formula & symmetry & functional & remark & result \\
\hline
tantalum telluride Ta$_3$Te$_4$ & P6$_3$/m & MACE-MPA-0 (machine-learned potential) & without LO-TO splitting & highest zone-center phonon 177 cm⁻¹ \\
magnesium cadmium telluride MgCdTe$_2$ & P4/mmm & PET-OMat-S (machine-learned potential) & - & energy of mixing from CdTe and MgTe in the Fm-3m structure 12.99 meV/atom \\